Computed values

Task: estimate the rev-vdW-DF2 result for Mo(N(CH3)2)4 adsorbed on Si-terminated tetragonal MoSi2(112) precovered with 6.1 Cl per nm² (1.65 nm² cell) (remark: the surface itself rearranges; includes a transfer of charge that depends on the cell, and is probably overstated; the search may have missed a lower arrangement of the layer; may include a further rebuilding of the surface).
Answer: longest molybdenum-nitrogen bond length in the adsorbate 1.95 Å and longest carbon-nitrogen bond length in the adsorbate 1.47 Å